First-principles data

With r2SCAN+rVV10, we obtain for AlGaN2 in P3m1, no. 156 a magnetization M of 0.0 μB per atom. Calculations on GeNbTe6 in Pm, no. 6 with r2SCAN yield a magnetization M of 0.0 μB per atom. Calculations on NaNiSbO4 in P2/c with r2SCAN yield a magnetization M of 0.0 μB per atom. With r2SCAN, we obtain for half-Heusler PtScSb a magnetization M of 0.0 μB per atom. Calculations on Al3Mn in P63/mmc, no. 194 with r2SCAN yield a magnetization M of 0.6 μB per atom. Calculations on SnNiLu in Pnma, no. 62 with r2SCAN yield a magnetization M of 0.0 μB per atom. Calculations on trirutile VTa2O6 with r2SCAN yield a magnetization M of 0.0 μB per atom.